## triclinic Ca3AgZnAl11Te20 (space group #1)
r²SCAN results
net magnetization: 0.00 μB/atom

## trigonal Zr21Si6C6N22 (space group #164)
r²SCAN results
net magnetization: 0.00 μB/atom